DFT results

According to PBEsol ΔSCF on r2SCAN+rVV10 geometries, an I atom (in I3Ti; bonded to Ti) of reacted TiI4 (split into I3Ti (on Hf and O) and I (on Hf)) on bare monoclinic HfO2(-111) (coverage 0.76 per nm²) (remark: its lab check passed, but had no case like this; other products may be lower) has a binding energy E_b of the iodine 3d5/2 level with respect to the vacuum level of the surface without adsorbates (calibrated to one measured line) of 624.20 eV.
According to transition-state theory on RPBE//r2SCAN+rVV10, the ligand transfer F* + SiHCl(CH3)2 → Cl* + SiHF(CH3)2, which hands Cl to a top Sn atom (originally bonded to 5 O and 1 F) on fluorinated rutile SnO2(110), with 9.3 F per nm² (1.29 nm² cell) (remark: r2SCAN+rVV10 missed its lab check on barriers; a lower path may exist; sensitive to the slab's thickness) has a log10 of the gas-surface reaction rate per open site in s⁻¹ at 1 Torr and 150 °C, gas phase as the initial state of -21.1, a log10 of the gas-surface reaction rate per open site in s⁻¹ at 1 Torr and 250 °C, gas phase as the initial state of -17.0 and a log10 of the gas-surface reaction rate per open site in s⁻¹ at 1 Torr and 350 °C, gas phase as the initial state of -14.1.